Calculated properties

When a ZrSnO3(001) slab [Pbam] (against: GaAs) is calculated with r²SCAN, the ionization potential (semilocal DFT) is 4.81 eV and the electron affinity (semilocal DFT) is 2.18 eV. When a BaSn2Br6(101) slab [P2_1/c] is calculated with r2SCAN+rVV10, the ionization potential (semilocal DFT) is 6.43 eV and the electron affinity (semilocal DFT) is 3.13 eV. When the (010) surface of CdAlSbTe [Pmn21] (against: Si) is calculated with r2SCAN+rVV10, the ionization potential (semilocal DFT) is 5.02 eV and the electron affinity (semilocal DFT) is 3.48 eV. We ran r2SCAN+rVV10 on the (10-14) surface of TlSmS2 [R-3m] (against: water) (remark: 4f levels left out) and found that its ionization potential (semilocal DFT) is 4.37 eV and its electron affinity (semilocal DFT) is 2.60 eV. When a NaGe2N3(110) slab [Cmc2_1] (atoms: as cut) is calculated with r2SCAN+rVV10, the ionization potential (semilocal DFT) is 5.53 eV and the electron affinity (semilocal DFT) is 2.23 eV. We ran r2SCAN+rVV10 on a Si3As4(001) slab [I-42m] and found that its ionization potential (semilocal DFT) is 4.93 eV and its electron affinity (semilocal DFT) is 4.57 eV. When a LiNbO2(11-20) slab [P6_3/mmc] is calculated with r2SCAN+rVV10, the ionization potential (semilocal DFT) is 3.37 eV and the electron affinity (semilocal DFT) is 1.52 eV. We ran r²SCAN on a SrAlSiN3(100) slab [P2_1] (atoms: as cut) and found that its ionization potential (semilocal DFT) is 4.34 eV and its electron affinity (semilocal DFT) is 0.44 eV. When a MgPo(110) slab [F-43m] (atoms: as cut) is calculated with r2SCAN+rVV10, the ionization potential (semilocal DFT) is 5.00 eV and the electron affinity (semilocal DFT) is 3.25 eV. When a zincblende MgTe(110) slab (atoms: as cut, against: water) is calculated with r2SCAN+rVV10, the ionization potential (semilocal DFT) is 5.27 eV and the electron affinity (semilocal DFT) is 2.18 eV. We ran r2SCAN+rVV10 on a tetragonal Sr2ZnMoO6(001) slab (remark: about 1.2 eV more on a face of like energy) and found that its ionization potential (semilocal DFT) is 4.45 eV and its electron affinity (semilocal DFT) is 1.97 eV. We ran r2SCAN+rVV10 on a CrVO4-type InPO4(010) slab [Cmcm] and found that its ionization potential (semilocal DFT) is 9.05 eV and its electron affinity (semilocal DFT) is 5.71 eV. When the (010) surface of wolframite-type MgWO4 [P2/c] (against: Si) is calculated with r2SCAN+rVV10, the ionization potential (semilocal DFT) is 7.29 eV and the electron affinity (semilocal DFT) is 3.50 eV. When an ilmenite-type ZnTiO3(10-14) slab [R-3] (against: water) is calculated with r2SCAN+rVV10, the ionization potential (semilocal DFT) is 7.53 eV and the electron affinity (semilocal DFT) is 4.06 eV. When the (100) surface of Zn2GeTe4 [I-42m] is calculated with r2SCAN+rVV10, the ionization potential (semilocal DFT) is 5.49 eV and the electron affinity (semilocal DFT) is 4.85 eV. We ran r²SCAN on the (01-11) surface of Ba4Nb2O9 [P321] (remark: from the mean of two faces 0.5 eV apart) and found that its ionization potential (semilocal DFT) is 5.20 eV and its electron affinity (semilocal DFT) is 0.99 eV.